Computed values

low quartz (silica), boron-boron pair (B<sub>Si</sub>–B<sub>Si</sub>), charge -1, spin 1/2, about C1 symmetry, nucleus: B with 4 O at 1.43 to 1.59 Å, part of the defect, 1.59 Å from the atom with the most spin | HSE06 hybrid DFT (remark: in a test radical the isotropic part was over 25% off the all-electron value) | isotropic ¹¹B hyperfine coupling constant -15.8 MHz | dipolar hyperfine coupling T of ¹¹B (A∥ = a<sub>iso</sub> + 2T) 3.27 MHz
cobalt disilicide [Fm-3m, No. 225], chlorine at an interstitial site | RPBE + defect scattering theory (remark: not checked against measurements; a host atom left its site as it relaxed; may depend on the cell's size) | specific residual resistivity (dilute limit) 19.6 μΩ cm per at.%